Compound, Space group, Case, Functional, Remark, Formation energy [eV per atom], experiment
Hg1 S4 Te2 Zn5, R3, -, PBEsol, -, -0.5, -
Cu2ZnSiSSe3, Cm, -, r²SCAN, -, -0.5, -
ordered GeS0.8Se1.2, P3m1, -, PET-OMat-S (machine-learned potential), doubtful: it includes the strain energy of another functional's geometry, -0.1, -
Cd3 Se2 Te2 Zn1, Pm, "P1 ordered phase, 58% dissimilar pairs", PET-OMAD-S (machine-learned potential), -, -0.5, -
Ac2 Fe1 Na1 O6, Fm-3m, -, r²SCAN, not the ground state, -2.7, -
Ge6 Pb1 Te8, R-3, -, LDA, doubtful: it includes the strain energy of another functional's geometry, 0.0, -
rock-salt GeSe, Fm-3m, -, LDA, -, -0.2, GeSe (Pnma): formation enthalpy = -50.3 kJ/mol (298.15 K)
Nb1 S4 W1, Cm, -, rev-vdW-DF2, -, -1.1, -
Cd1 O6 Sr1 Ta1 Y1, F-43m, -, r²SCAN, -, -2.7, -
Al3 B1 N2 P2, P3m1, -, PBEsol, -, -0.3, -
Al3 Ga4 N4 P3, Imm2, -, r²SCAN, -, -0.6, -
Cd1 Cs1 O6 P3, R3, -, LDA, doubtful: it includes the strain energy of another functional's geometry, -1.9, -
C11H15CuCl2N2O2, P1, -, LDA, doubtful: it includes the strain energy of another functional's geometry, -0.3, -
As2 La1 Li3, P-3m1, -, r2SCAN+SOC, -, -1.2, -
Ge2 La3 Pt2, Immm, -, PET-OMat-S (machine-learned potential), -, -1.0, -
Ba1 S4 Sr1 Zr1, I4mm, -, HSE06, -, -2.0, -
Pb1 Rb2 Se4 Sn2, C2/m, -, PET-OMat-S (machine-learned potential), -, -0.7, -
C6H8As2, P2_1/c, -, LDA, doubtful: it includes the strain energy of another functional's geometry, 0.1, -
S2 Se2 Sn1 W1, P-3m1, -, rev-vdW-DF2, -, -0.4, -
C4 Mo1 Si1 Ti2, C2/m, -, HSE06, -, -0.3, -
Ge1 Ni2, P-62m, -, RPA@r2SCAN, -, -0.3, Ge1 Ni2 (Pnma): formation enthalpy = -26.3 kcal/mol (298 K)
Ag1 Cu1 Sc2 Te4, Ima2, -, PBEsol, -, -0.8, -
Au1 Sc2 Tl1, P4/mmm, -, PBEsol, -, -0.6, -
Re1 S4 Se2 W2, Cm, -, rev-vdW-DF2, -, -0.6, -
Sb10Te3, R-3m, -, LDA, doubtful: it includes the strain energy of another functional's geometry, 0.0, -
Co1 Ni1 P2 Sr1, C2, -, PBEsol, -, -0.9, -
Ru3Rh2Co7, P3m1, -, PET-OMat-S (machine-learned potential), -, 0.1, -
Co8 Ni1 Ru2, C2/m, -, r²SCAN, -, 0.1, -
S1 Te1 V1, R-3m, -, r2SCAN+rVV10, doubtful: it includes the strain energy of another functional's geometry, -0.8, -
Cd1 O3 Zr1, R-3c, -, HSE06, -, -2.6, -
Hf1 S2 Se4 Ti2, P3m1, -, r2SCAN+D3(BJ), -, -1.5, -
LaGaWO6, P312, -, PBEsol, -, -2.6, -